Crystal & Symmetry & Method & Result \\
\hline
PaOS & No. 129 & r2SCAN meta-GGA & quadrupole coupling size (S) 3.77 MHz; highest NQR line (S) 1.89 MHz \\
LaMg$_2$Ga$_6$ & No. 71 & r2SCAN meta-GGA & quadrupole coupling size (Mg) 3.74 MHz; highest NQR line (Mg) 1.06 MHz \\
LaMg$_2$GaGe & No. 107 & r2SCAN meta-GGA & quadrupole coupling size (Mg) 2.99 MHz; highest NQR line (Mg) 0.842 MHz; field gradient Vzz (Ga) 3.33 ×10²¹ V/m²; field gradient's asymmetry (Ga) 0.00; quadrupole coupling size (Ga) 13.8 MHz; highest NQR line (Ga) 6.89 MHz \\
RbAlCrF$_6$ & No. 74 & r²SCAN+U & quadrupole coupling size (Al) 5.32 MHz; highest NQR line (Al) 1.60 MHz; field gradient Vzz (Cr) 9.13 ×10²¹ V/m²; field gradient's asymmetry (Cr) 0.16; quadrupole coupling size (Cr) 33.1 MHz; highest NQR line (Cr) 16.6 MHz \\
LaAu$_5$Al$_2$ & No. 71 & r2SCAN meta-GGA & quadrupole coupling size (Al) 8.28 MHz; highest NQR line (Al) 2.37 MHz \\
Rb$_3$La$_3$NpSe$_8$ & No. 166 & r²SCAN+rVV10 & quadrupole coupling size (La) 29.4 MHz; highest NQR line (La) 6.24 MHz \\
C$_{20}$H$_{20}$CuF$_6$N$_4$P & No. 82 & r²SCAN+rVV10 & quadrupole coupling size (Cu) 4.54 MHz; highest NQR line (Cu) 2.27 MHz; field gradient Vzz (P) 0.64 ×10²¹ V/m²; field gradient's asymmetry (P) 0.00 \\
strontium nickel molybdate & No. 14 & r²SCAN+U & quadrupole coupling size (Ni) 0.448 MHz; highest NQR line (Ni) 0.232 MHz; field gradient Vzz (Mo) 0.63 ×10²¹ V/m²; field gradient's asymmetry (Mo) 0.64; quadrupole coupling size (Mo) 0.335 MHz; highest NQR line (Mo) 0.094 MHz \\